Relaxed structures from a DFT study of the etch step Cl2(g) → Cl (on 1 O) + Cl (on 1 W) (Cl2 breaking its Cl-Cl bond) on bare monoclinic WO3(001)

They can include metastable forms and reference structures, such as a clean host or a free molecule. Learned potentials proposed many of the starting structures, and made any amorphous part.

A slab (Cl2O96W32), relaxed in r2SCAN+rVV10 with the first 64 atoms held:
130
Lattice="10.4162 0 0 -0.0416 10.4161 0 0 0 30" pbc="T T F"
O 4.424 1.112 6
O 9.318 1.441 6.007
O 9.612 6.32 6
O 4.089 6.649 6.007
W 4.149 1.048 7.661
W 9.277 1.123 7.662
O 8.126 4.812 7.746
O 2.88 4.854 7.699
W 4.048 6.331 7.662
W 9.336 6.256 7.661
O 2.897 10.02 7.746
O 8.067 10.062 7.699
O 2.665 2.281 7.782
O 5.561 5.127 7.781
O 7.852 7.489 7.782
O 0.332 10.335 7.781
O 7.856 2.3 8.171
O 0.109 2.528 8.24
O 5.28 2.561 8.194
O 0.368 5.108 8.168
O 2.628 7.508 8.171
O 5.297 7.737 8.24
O 0.051 7.769 8.194
O 5.555 10.316 8.168
W 1.564 3.659 8.407
W 6.673 3.763 8.408
W 6.751 8.867 8.407
W 1.444 8.971 8.408
O 9.296 0.739 9.964
O 3.805 1.02 9.976
O 4.067 5.947 9.964
O 8.992 6.228 9.976
O 1.916 3.687 10.095
O 6.723 4.072 10.104
O 7.103 8.895 10.095
O 1.494 9.28 10.104
W 4.215 0.994 11.665
W 9.344 1.102 11.664
O 0.459 2.131 11.727
O 5.624 2.179 11.666
O 8.207 2.538 11.728
O 0.05 4.708 11.725
W 9.402 6.202 11.665
W 4.115 6.31 11.664
O 5.646 7.339 11.727
O 0.395 7.387 11.666
O 2.979 7.746 11.728
O 5.237 9.916 11.725
O 3.039 2.491 12.233
O 5.211 4.751 12.222
O 2.626 5.152 12.223
O 8.226 7.699 12.233
O -0.018 9.959 12.222
O 7.813 10.36 12.223
W 1.601 3.622 12.293
W 6.707 3.693 12.293
O 7.883 5.107 12.284
W 6.788 8.83 12.293
W 1.478 8.902 12.293
O 2.654 10.315 12.284
O 4.554 1.029 13.857
O 9.432 1.367 13.868
O 9.741 6.237 13.857
O 4.203 6.575 13.868
O 6.741 3.256 13.977
O 1.205 3.588 13.988
O 1.51 8.462 13.976
O 6.395 8.794 13.989
W 4.155 0.988 15.55
W 9.464 0.922 15.55
O 2.723 2.132 15.619
O 3.069 4.717 15.558
O 8.326 4.676 15.625
O 5.744 5.088 15.626
W 4.235 6.129 15.551
W 9.349 6.196 15.555
O 7.917 7.339 15.633
O 3.095 9.88 15.608
O 8.254 9.927 15.558
O 0.515 10.295 15.623
O 7.97 2.086 16.112
O 5.296 2.493 16.116
O 0.496 5.129 16.104
O 2.742 7.294 16.115
O 0.071 7.703 16.127
O 5.676 10.336 16.108
O 0.132 2.445 16.183
W 6.822 3.513 16.179
W 1.542 3.619 16.181
O 5.321 7.652 16.181
W 1.596 8.725 16.181
W 6.727 8.828 16.18
O 9.453 0.545 17.737
O 3.849 0.924 17.736
O 4.218 5.752 17.738
O 9.078 6.12 17.771
O 1.943 3.612 17.874
O 6.87 3.868 17.88
O 7.128 8.819 17.873
O 1.662 9.102 17.878
W 9.509 0.851 19.434
W 4.195 0.964 19.426
W 4.276 6.052 19.437
W 9.403 6.173 19.467
O 0.487 2.055 19.646
O 5.663 2.067 19.609
O 0.439 7.311 19.577
O 8.331 2.323 19.684
O 0.155 4.711 19.733
O 5.665 7.253 19.661
O 3.1 7.538 19.676
O 5.33 9.912 19.678
O 3.113 2.356 20.035
O 8.272 7.565 20.031
O 5.363 4.676 20.054
O 2.806 5.031 20.115
O 8.033 4.98 20.105
O 0.15 9.904 20.064
O 2.831 10.204 20.149
O 7.996 10.235 20.095
W 6.907 3.493 20.174
W 1.617 3.565 20.188
W 1.686 8.706 20.171
W 6.787 8.789 20.173
O 6.867 3.198 21.836
O 1.64 8.392 21.828
O 6.534 8.713 21.84
O 1.377 3.446 21.853
Cl 9.377 6.702 22.403
Cl 0.263 5.846 23.646

A slab (Cl2O96W32), relaxed in r2SCAN+rVV10 with the first 64 atoms held:
130
Lattice="10.4162 0 0 -0.0416 10.4161 0 0 0 30" pbc="T T F"
O 4.424 1.112 6
O 9.318 1.441 6.007
O 9.612 6.32 6
O 4.089 6.649 6.007
W 4.149 1.048 7.661
W 9.277 1.123 7.662
O 8.126 4.812 7.746
O 2.88 4.854 7.699
W 4.048 6.331 7.662
W 9.336 6.256 7.661
O 2.897 10.02 7.746
O 8.067 10.062 7.699
O 2.665 2.281 7.782
O 5.561 5.127 7.781
O 7.852 7.489 7.782
O 0.332 10.335 7.781
O 7.856 2.3 8.171
O 0.109 2.528 8.24
O 5.28 2.561 8.194
O 0.368 5.108 8.168
O 2.628 7.508 8.171
O 5.297 7.737 8.24
O 0.051 7.769 8.194
O 5.555 10.316 8.168
W 1.564 3.659 8.407
W 6.673 3.763 8.408
W 6.751 8.867 8.407
W 1.444 8.971 8.408
O 9.296 0.739 9.964
O 3.805 1.02 9.976
O 4.067 5.947 9.964
O 8.992 6.228 9.976
O 1.916 3.687 10.095
O 6.723 4.072 10.104
O 7.103 8.895 10.095
O 1.494 9.28 10.104
W 4.215 0.994 11.665
W 9.344 1.102 11.664
O 0.459 2.131 11.727
O 5.624 2.179 11.666
O 8.207 2.538 11.728
O 0.05 4.708 11.725
W 9.402 6.202 11.665
W 4.115 6.31 11.664
O 5.646 7.339 11.727
O 0.395 7.387 11.666
O 2.979 7.746 11.728
O 5.237 9.916 11.725
O 3.039 2.491 12.233
O 5.211 4.751 12.222
O 2.626 5.152 12.223
O 8.226 7.699 12.233
O -0.018 9.959 12.222
O 7.813 10.36 12.223
W 1.601 3.622 12.293
W 6.707 3.693 12.293
O 7.883 5.107 12.284
W 6.788 8.83 12.293
W 1.478 8.902 12.293
O 2.654 10.315 12.284
O 4.554 1.029 13.857
O 9.432 1.367 13.868
O 9.741 6.237 13.857
O 4.203 6.575 13.868
O 6.738 3.251 13.976
O 1.204 3.588 13.988
O 1.508 8.46 13.977
O 6.393 8.794 13.988
W 9.464 0.918 15.549
W 4.154 0.984 15.55
W 4.237 6.126 15.549
O 2.724 2.129 15.615
O 3.067 4.717 15.554
O 8.324 4.671 15.61
O 5.744 5.084 15.618
W 9.345 6.191 15.555
O 7.917 7.338 15.629
O 3.094 9.877 15.602
O 8.252 9.925 15.554
O 0.513 10.291 15.619
O 7.969 2.084 16.113
O 5.296 2.491 16.126
O 0.492 5.124 16.113
O 2.743 7.293 16.116
O 0.072 7.698 16.133
O 5.676 10.334 16.107
O 0.133 2.441 16.181
W 6.821 3.511 16.177
W 1.542 3.616 16.179
O 5.322 7.649 16.18
W 1.595 8.72 16.176
W 6.727 8.827 16.18
O 9.449 0.541 17.729
O 3.842 0.906 17.742
O 4.228 5.747 17.73
O 9.042 6.107 17.761
O 1.958 3.594 17.868
O 6.881 3.886 17.875
O 7.125 8.823 17.872
O 1.667 9.108 17.874
W 9.5 0.85 19.426
W 4.207 0.964 19.428
W 4.275 6.055 19.427
W 9.408 6.175 19.45
O 0.441 7.306 19.514
O 5.655 2.084 19.562
O 3.095 7.529 19.646
O 0.481 2.043 19.658
O 8.322 2.32 19.65
O 0.166 4.697 19.665
O 5.663 7.258 19.661
O 5.339 9.92 19.706
O 5.378 4.686 20.05
O 8.28 7.557 20.017
O 0.148 9.892 20.039
O 3.101 2.331 20.057
O 2.818 5.017 20.098
O 8.061 4.971 20.146
W 1.683 8.713 20.14
O 8.003 10.231 20.105
W 6.911 3.504 20.158
W 1.61 3.565 20.177
W 6.801 8.774 20.184
O 2.836 10.181 20.166
O 6.846 3.152 21.81
O 1.343 3.501 21.841
O 1.586 8.335 21.789
O 6.554 8.69 21.85
Cl 10.12 6.384 22.45
Cl 8.906 4.978 23.182
